Computed values

- B<sub>3</sub>Si in No. 74, B-site Be (site 1 of 4), 1 in every 48 substituted: r2SCAN net spin magnetic moment per cell 0.999 Bohr magnetons, largest atomic spin magnetic moment 0.090 Bohr magnetons
- beta-GaS in No. 194, Ga-site Re, 1 in every 16 substituted: HSE06+D3(BJ) (remark: doubtful: the moment doesn't fit the electron count, so bands are partly filled on this k-mesh) net spin magnetic moment per cell 1.5 Bohr magnetons, largest atomic spin magnetic moment 1.169 Bohr magnetons
- SnGa<sub>2</sub>ZnN<sub>4</sub> in No. 82, neutral Zn antisite on the Sn site, 40-atom simulation cell: optB88-vdW (remark: doubtful: the moment doesn't fit the electron count, so bands are partly filled on this k-mesh) net spin magnetic moment per cell 1.088 Bohr magnetons, largest atomic spin magnetic moment 0.104 Bohr magnetons
- Al<sub>2</sub>Ru in No. 139, Al-site vanadium, 1 in every 18 substituted: PBEsol (remark: doubtful: the moment doesn't fit the electron count, so bands are partly filled on this k-mesh) net spin magnetic moment per cell 2.296 Bohr magnetons, largest atomic spin magnetic moment 1.341 Bohr magnetons
- Bi4Ta2O11 in P-1, Hf substituting for Ta (site 1 of 2), 1 in 4: r2SCAN net spin magnetic moment per cell 1 Bohr magnetons, largest atomic spin magnetic moment 0.177 Bohr magnetons
- Cu<sub>2</sub>MgO<sub>4</sub> in No. 141, neutral Mg monovacancy, 28-atom simulation cell: PBEsol net spin magnetic moment per cell 2 Bohr magnetons, largest atomic spin magnetic moment 0.258 Bohr magnetons
- Ba4Ta2O9 in P63/m, Bi substituting for Ba (site 3 of 3), 1 in 8: PBEsol net spin magnetic moment per cell 1 Bohr magnetons, largest atomic spin magnetic moment 0.377 Bohr magnetons
- AlGa<sub>3</sub>NP<sub>3</sub> in No. 156, Ga-site Zn (next to 1 N), 1 in every 12 substituted: r2SCAN (remark: doubtful: the moment doesn't fit the electron count, so bands are partly filled on this k-mesh) net spin magnetic moment per cell 0.557 Bohr magnetons, largest atomic spin magnetic moment 0.072 Bohr magnetons
- MnPbAg<sub>2</sub>Cl<sub>6</sub> in No. 148, neutral Ag monovacancy, 30-atom simulation cell: LDA net spin magnetic moment per cell 14 Bohr magnetons, largest atomic spin magnetic moment 4.663 Bohr magnetons
- InNaK<sub>2</sub>Sb<sub>2</sub> in No. 64, neutral Sb monovacancy (4-fold site), 24-atom simulation cell: r2SCAN (remark: doubtful) net spin magnetic moment per cell 1 Bohr magnetons
- rock-salt InN in No. 225, In-site vanadium, 1 in every 16 substituted: revM06 net spin magnetic moment per cell 2 Bohr magnetons, largest atomic spin magnetic moment 1.993 Bohr magnetons
- hexagonal CdTe, Cd-site Mn, 1 in every 18 substituted: N12 net spin magnetic moment per cell 5 Bohr magnetons, largest atomic spin magnetic moment 4.126 Bohr magnetons
- SnWO5 in C2, Al substituting for Sn, 1 in 4: GAM net spin magnetic moment per cell 1 Bohr magnetons, largest atomic spin magnetic moment 0.649 Bohr magnetons
- Cd<sub>4</sub>PbS<sub>3</sub>Se<sub>2</sub> in No. 12, Cd-site Mn (next to 3 S and 3 Se), 1 in every 12 substituted: PBEsol net spin magnetic moment per cell 5 Bohr magnetons, largest atomic spin magnetic moment 4.266 Bohr magnetons
- Mg<sub>2</sub>CaPAs in No. 156, neutral Ca monovacancy, 45-atom simulation cell: r2SCAN (remark: doubtful: the moment doesn't fit the electron count, so bands are partly filled on this k-mesh) net spin magnetic moment per cell 1.246 Bohr magnetons, largest atomic spin magnetic moment 0.094 Bohr magnetons
- BaO6Cl2 in Fdd2, F substituting for O (site 2 of 3), 1 in 24: r2SCAN net spin magnetic moment per cell 1 Bohr magnetons, largest atomic spin magnetic moment 0.235 Bohr magnetons
- MgPd3O6 in Cmmm, Cu substituting for Pd (6-fold site), 1 in 12: r2SCAN+D3(BJ)-ATM (remark: doubtful: the moment doesn't fit the electron count, so bands are partly filled on this k-mesh) net spin magnetic moment per cell 1.5 Bohr magnetons, largest atomic spin magnetic moment 0.926 Bohr magnetons
- Ga<sub>4</sub>In<sub>2</sub>N<sub>5</sub>As in No. 143, neutral N monovacancy (next to 3 Ga and 1 In), 36-atom simulation cell: r2SCAN+rVV10 (remark: doubtful) net spin magnetic moment per cell 0.484 Bohr magnetons, largest atomic spin magnetic moment 0.027 Bohr magnetons
- Zr3GeO8 in Fmm2, P substituting for O (3-fold site), 1 in 16: r2SCAN net spin magnetic moment per cell 1 Bohr magnetons, largest atomic spin magnetic moment 0.337 Bohr magnetons
- Al<sub>2</sub>MgO<sub>4</sub> in No. 63, Mg-site Au, 1 in every 10 substituted: PBEsol net spin magnetic moment per cell 1 Bohr magnetons, largest atomic spin magnetic moment 0.473 Bohr magnetons
- InBi<sub>2</sub>S<sub>4</sub>Cl in No. 12, Bi-site Pb, 1 in every 6 substituted: HLE17 net spin magnetic moment per cell 0.995 Bohr magnetons, largest atomic spin magnetic moment 0.155 Bohr magnetons
- Mo<sub>2</sub>VS<sub>4</sub> in No. 2, vanadium-site Ta, 1 in every 4 substituted: HSE06 net spin magnetic moment per cell 0.000 Bohr magnetons, largest atomic spin magnetic moment 2.462 Bohr magnetons
- MgCN<sub>2</sub> in No. 166, Mg-site Zr, 1 in every 16 substituted: LDA net spin magnetic moment per cell 2 Bohr magnetons, largest atomic spin magnetic moment 0.960 Bohr magnetons
- Zr<sub>2</sub>N<sub>2</sub>O in No. 139, neutral Zr self-interstitial, 25-atom simulation cell: r2SCAN (remark: doubtful: the moment doesn't fit the electron count, so bands are partly filled on this k-mesh) net spin magnetic moment per cell 1.778 Bohr magnetons, largest atomic spin magnetic moment 0.526 Bohr magnetons
- cuprite Cu<sub>2</sub>O, Cu-site Ru, 1 in every 16 substituted: r2SCAN net spin magnetic moment per cell 2.999 Bohr magnetons, largest atomic spin magnetic moment 1.898 Bohr magnetons
- BaCu3O4 in Cmmm, Se substituting for Cu (site 2 of 2), 1 in 12: r2SCAN+rVV10 net spin magnetic moment per cell 3 Bohr magnetons, largest atomic spin magnetic moment 0.593 Bohr magnetons
- EuRbAsS<sub>3</sub> in No. 14, Rb-site Sr, 1 in every 4 substituted: PBEsol net spin magnetic moment per cell 27 Bohr magnetons, largest atomic spin magnetic moment 6.726 Bohr magnetons
- orthorhombic LaScO3 in Pnma, P substituting for O (5-fold site), 8.33% P: vdW-DF-cx net spin magnetic moment per cell 1 Bohr magnetons, largest atomic spin magnetic moment 0.500 Bohr magnetons
- Cu<sub>4</sub>Mn<sub>3</sub>Ge<sub>2</sub> in No. 189, Ge-site As, 1 in every 6 substituted: HSE06 (remark: doubtful) net spin magnetic moment per cell 33.78 Bohr magnetons
- Cd<sub>3</sub>BeS<sub>4</sub> in No. 215, S-site Bi, 1 in every 16 substituted: optB86b-vdW net spin magnetic moment per cell 0.998 Bohr magnetons, largest atomic spin magnetic moment 0.261 Bohr magnetons
- TiSn<sub>2</sub>O<sub>4</sub> in No. 135, Sn-site Hf, 1 in every 8 substituted: PBEsol (remark: doubtful: the moment doesn't fit the electron count, so bands are partly filled on this k-mesh) net spin magnetic moment per cell 1.333 Bohr magnetons, largest atomic spin magnetic moment 0.155 Bohr magnetons
- double perovskite TaAlSr<sub>2</sub>O<sub>6</sub> in No. 225, O-site H, 1 in every 24 substituted: PBEsol (remark: doubtful) net spin magnetic moment per cell 0.334 Bohr magnetons, largest atomic spin magnetic moment 0.180 Bohr magnetons